Calculated properties

Crystal & Space group & Case & Functional & Remark & Result & experiment \\
\hline
ZrAgTeSe & R3m & at 8 GPa & DFT (LDA) & - & density of states N(E) averaged over approximately EF ± 0.2 eV 0.558 states/eV per atom; Fermi-surface average of vF 4.427 10⁵ m/s & - \\
Cr2FeRuN & P4/mmm & at 1.5 GPa & DFT-r2SCAN & - & density of states N(E) averaged over approximately EF ± 0.2 eV 1.121 states/eV per atom & - \\
HfCuF6 & P-1, No. 2 & - & PBE+U & doubtful: the run may have ended in a false, metastable or unconverged electronic or spin state & density of states N(E) averaged over approximately EF ± 0.2 eV 0.756 states/eV per atom & - \\
Sr2NbRuO6 & C2/m & - & DFT-PBEsol & - & density of states N(E) averaged over approximately EF ± 0.2 eV 0.332 states/eV per atom; spin polarization near EF -76.13 %; largest local magnetic moment (spin contribution) 0.577 μ_B & - \\
SbBP2 & P3m1, No. 156 & - & LDA (VWN) & - & density of states N(E) averaged over approximately EF ± 0.2 eV 0.391 states/eV per atom; Fermi-surface average of vF 7.283 10⁵ m/s & - \\
CuAg3Co2 & P2/m, No. 10 & +2.25% shear, axes [100] and [010] & DFT (LDA) & - & density of states N(E) averaged over approximately EF ± 0.2 eV 0.905 states/eV per atom; spin polarization near EF -68.24 %; largest local magnetic moment (spin contribution) 1.752 μ_B & - \\
Hf4CN3 & Cmmm, No. 65 & (001) biaxial strain, ε = +0.5% & rev-vdW-DF2 & - & density of states N(E) averaged over approximately EF ± 0.2 eV 0.270 states/eV per atom & - \\
SrRuO3 & I4/mcm & - & DFT-PBE & - & density of states N(E) averaged over approximately EF ± 0.2 eV 0.453 states/eV per atom; spin polarization near EF -31.85 %; largest local magnetic moment (spin contribution) 1.270 μ_B & SrRuO3 (perovskite, Pnma): ordered moment = 1.4 μB (for Ru, neutron diffraction) \\